Simulation summary

Q: What does PBEsol on rescaled r2SCAN geometries give for the substitutional-interstitial Mg-C pair (Mg on the Mo site) in molybdenum (Mo) in Im-3m, cubic (supercell with 108 lattice sites) (remark: not checked against measurements; the interaction reaches far, so further shells and periodic images may matter; only an order of magnitude, with no vibrational entropy)?
A: The base-10 logarithm of the mass-action constant for pair formation at 100 °C (dilute solution, concentrations per host atom) is 4.1 and the base-10 logarithm of the mass-action constant for pair formation at 400 °C (dilute solution, concentrations per host atom) is 2.7.